crystal, space group, functional, remark, energy of formation [eV per atom], experiment
CdSnPbCl6, P312, DFT (PBE), doubtful: it includes the strain energy of another functional's geometry, -1.08, -
Mg4CdSnO6, P-3m1, DFT (PBE), -, -1.96, -
Hg2SSe, "Amm2, No. 38", SevenNet-l3i5 (machine-learned potential), doubtful: it includes the strain energy of another functional's geometry, 0.06, -
BaNi2GeIn, I4mm, PET-OMat-S (machine-learned potential), -, -0.31, -
Ba4GeSeTe4, "R3m, No. 160", PW91, -, -1.56, -
CrFe3O6, "R3, No. 146", DFT (PBE), -, -1.48, -
MgSnSb2, "R3m, No. 160", r2SCAN meta-GGA, doubtful, -0.16, -
VNiSi, "P-62m, No. 189", DFT (PBE), not the ground state, -0.55, -
HfZrCN, "R3m, No. 160", r2SCAN meta-GGA, -, -1.62, -
Sr3Hg3As2P, "P-6, No. 174", PBEsol+D3(BJ), doubtful: it includes the strain energy of another functional's geometry, -0.69, -
Si4Ge3Sn, "P3m1, No. 156", DFT (PBEsol), -, 0.08, -
MgZn2O3, "P6_3mc, No. 186", DFT (PBE), doubtful: it includes the strain energy of another functional's geometry, -1.81, -
La5ScO9, "P3m1, No. 156", AM05, -, -3.43, -
YScB2S6, "R-3, No. 148", DFT (PBEsol), -, -1.14, -
ZrGeSi2O8, "Pm, No. 6", SevenNet-0 (machine-learned potential), -, -2.46, -
ZnTeO4, "F-43m, No. 216", revPBE, doubtful: it includes the strain energy of another functional's geometry, -0.82, -
Ba2Ag2CTe, "P-6m2, No. 187", revPBE+D3(BJ), -, 0.07, -
InAlGa2S6, "Cm, No. 8", DFT-LDA, -, -0.87, -
KTl2CrF6, "Fm-3m, No. 225", PBE+U, -, -2.69, -
AlB2P2Sb, "P3m1, No. 156", DFT (PBEsol), -, 0.01, -
In3V5O14, "P31m, No. 157", PBE+U, -, -2.08, -
ScAlGaN3, Cm, DFT-LDA, -, -1.48, -
Si2HfCN2, P3m1, SevenNet-l3i5 (machine-learned potential), -, -0.43, -
Pt2CdSe3, "P-3m1, No. 164", PET-OMat-S (machine-learned potential), -, -0.42, -
Pt4GeSi3, "R3m, No. 160", r2SCAN meta-GGA, doubtful: it includes the strain energy of another functional's geometry, -0.48, -
SbSeS, "C2/m, No. 12", PET-OMat-S+D3(BJ) (machine-learned potential), -, -0.27, -
InSbTe3, "C2/m, No. 12", r²SCAN+D3(BJ), -, -0.26, -
rocksalt chromium(III) nitride, "Fm-3m, No. 225", DFT (PBE), not the ground state, -0.33, formation enthalpy = -28.26 kcal/mol (298 K)
Ga3InSb4, "P-43m, No. 215", DFT (PBEsol), -, -0.10, -
Cu2AlGaO4, "P-3m1, No. 164", DFT-LDA, -, -1.93, -
SnGeSe2, "P4/mmm, No. 123", PBEsol+SOC, doubtful: it includes the strain energy of another functional's geometry, -0.29, -
SrLa, "Cmmm, No. 65", r2SCAN meta-GGA, -, 0.16, -